Zn₅MgS₄Se₂ (space group P3m1, #156), P = 4 GPa by r2SCAN+D4 -> orientationally averaged effective hole mass (harmonic average) 0.457 m₀
BiAlMg₂O₆ (space group R3, #146), +1.6% equibiaxial strain in (0001), other strain components zero by HSE06 (remark: doubtful) -> orientationally averaged effective hole mass (harmonic average) 1.896 m₀
C₆H₁₄Te₅ (space group C2, #5), P = 3 GPa by r2SCAN+D3(BJ) (remark: doubtful) -> orientationally averaged effective hole mass (harmonic average) 1.359 m₀
AlAg₂BSe₄ (space group I4̄, #82) by vdW-DF2 -> orientationally averaged effective hole mass (harmonic average) 0.911 m₀